Simulation summary

Q: What does HSE06@PBE give for a sheet of tetragonal PbSnO2 in P4/nmm (1 layer)?
A: The theoretical direct gap Eg,dir is 3.502 eV.

Task: estimate the GGA-PBEsol result for Cu3TaSe3S in R3m.
Answer: E_mix (ref. Cu3TaS4 and Cu3TaSe4, both P-43m) -2.914 meV atom⁻¹